Computed values

formula	symmetry	case	functional	remark	result
PtCo2	I4/mmm	-	PBEsol	-	formation energy -0.03 eV/atom
ZrSr2GeO6	Fm-3m	antimony-for-germanium substitution, 1 in 4	PBEsol	-	substitution energy 3.72 eV
Sb2AsTe2	C2/m	-	r²SCAN+D3(BJ)	-	volume 30.3 Å³/atom
AlGa3In4Sb8	Cm	neutral indium-on-gallium antisite (site 3 of 3), 32-atom cell	rMS-RPBEl	-	theoretical gap between filled and empty levels 0.000 eV
Pt3VSe8	P2/m	neutral platinum-on-selenium antisite (site 1 of 4), 24-atom cell	rVV10	-	density of states within about 0.4 eV of the Fermi level 0.437 states/eV per atom; spin polarisation near the Fermi level 40.29 %; net spin moment of the cell 2.801 μB; largest spin moment on one atom 1.608 μB
Ag2BaBSe4	I-42m	carbon-for-boron substitution, 1 in 4	r2SCAN	-	lattice constant a 6.860 Å; lattice constant c 8.041 Å; mean distance from the doped site to its 4 nearest neighbours 1.999 Å; change in volume per atom 0.303 %
MoTiZr2C4	C2/m	neutral carbon vacancy (next to 1 Mo, 2 Ti and 3 Zr), 32-atom cell	HISS	-	density of states within about 0.4 eV of the Fermi level 0.213 states/eV per atom
PdPt6Ru	P4/mmm	copper-for-palladium substitution, 1 in 4	r2SCAN	-	lattice constant a 3.913 Å; lattice constant c 7.786 Å; mean distance from the doped site to its 12 nearest neighbours 2.752 Å; change in volume per atom -0.601 %
Ga2In4PdLa	P4/mmm	cadmium-for-indium substitution, 1 in 16	LDA	-	density of states within about 0.4 eV of the Fermi level 0.327 states/eV per atom
Al4RhIr	-	slab model of the (010) surface, about 7 Å thick (on the ordered crystal's own axes), with Ni for the outermost Al	HSE06	-	density of states within about 0.2 eV of the Fermi level 0.315 states/eV per atom; spin polarisation near the Fermi level 3.58 %; largest spin moment on one atom 0.990 μB
Zr4HfSe10	C2/m	2D form, 2 layers	HSE06+D3	-	theoretical band gap 1.11 eV
Ta3AgAu	I4mm	-	PBEsol	doubtful: it relaxed to a cell whose proportions differ from the given one's by over 8%	transverse speed of sound in a polycrystal 2.119 km/s; elastic Debye temperature 274.3 K
Ga5InN5As	Cm	neutral nitrogen vacancy (site 1 of 5), 36-atom cell, from the pure elements	LDA	doubtful: it includes the strain energy of another functional's geometry	formation energy 2.17 eV
In9Y2La	P4/mmm	tantalum-for-yttrium substitution, 1 in 4	r2SCAN	-	lattice constant a 4.641 Å; lattice constant c 13.81 Å; mean distance from the doped site to its 12 nearest neighbours 3.175 Å; change in volume per atom -2.269 %
PtSn2S4Se2	Cm	-	rev-vdW-DF2	-	hole mass (harmonic mean over directions) 0.512 m_e
TiHf2GeO8	P2/m	lanthanum-for-hafnium substitution, 1 in 4	LDA	doubtful: it includes the strain energy of another functional's geometry	substitution energy 3.95 eV
GaPt7Ca2Si3	I-4m2	bismuth-for-silicon substitution (5-fold site), 1 in 6	MS-B86bl	doubtful: it includes the strain energy of another functional's geometry	substitution energy 2.55 eV
InSc2Y3N6 (010) surface	Cmmm	7.1 Å film	r²SCAN+D3(BJ)-ATM	-	surface energy 1.35 J/m2
ZnRh2Ta	I4/mmm	-	HSE06	-	density of states within about 0.4 eV of the Fermi level 0.246 states/eV per atom
NiAs-type SnCu	P63/mmc	Pt substituting for Sn, 1 in 16	AM05	-	density of states within about 0.4 eV of the Fermi level 0.351 states/eV per atom
hexagonal Cr2N	-	iron-for-chromium substitution, 5.56% Fe	PBEsol	-	density of states within about 0.4 eV of the Fermi level 1.065 states/eV per atom; spin polarisation near the Fermi level -1.90 %; net spin moment of the cell 1.254 μB; largest spin moment on one atom 1.246 μB
Y2GeCl2	R-3m	-	SevenNet-0+D3(BJ) (machine-learned potential)	without LO-TO splitting	highest zone-center phonon frequency 208 cm-1
Ga2In3As2Sb3	R3m	-	PBEsol	-	elastic constant C44 22.95 GPa; Poisson's ratio (Hill average) 0.286; Vickers hardness (empirical estimate) 3.799 GPa; longitudinal speed of sound in a polycrystal 3.873 km/s; transverse speed of sound in a polycrystal 2.119 km/s; elastic Debye temperature 227.4 K
In2AuBaGe (100) surface	I4mm	7.0 Å film	HSE06	doubtful: it includes the strain energy of another functional's geometry	surface energy 0.64 J/m2
Zr6N5	C2/m	-	HSE06	doubtful: it includes the strain energy of another functional's geometry	formation energy -1.73 eV/atom
BaAu2GeTe4	I222	(010) surface, 4.0 Å film	PBEsol	-	theoretical smallest direct gap 1.464 eV
Al5Co2 (11-20) surface	R-3m	5.5 Å film	PBEsol	-	surface energy 1.61 J/m2
Ni3TiSi4	Pm	neutral silicon vacancy (site 2 of 4), 32-atom cell, from the pure elements	PET-OMat-S (machine-learned potential)	-	formation energy 0.56 eV
NbTi2B4	Immm	-	v2-sregTM	-	density of states within about 0.2 eV of the Fermi level 0.302 states/eV per atom
WNbTa2S8	Pmm2	neutral tantalum vacancy (site 2 of 2), 24-atom cell	HISS	-	density of states within about 0.4 eV of the Fermi level 0.367 states/eV per atom
GaAu2LaSi (100) surface	P4/nmm	6.5 Å film	HISS	doubtful	work function 3.95 eV
TiWSiC3	P3m1	germanium-for-carbon substitution (next to 1 Ti and 3 W), 1 in 12	r2SCAN	-	lattice constant a 3.232 Å; lattice constant c 8.463 Å; mean distance from the doped site to its 4 nearest neighbours 2.483 Å; change in volume per atom 5.483 %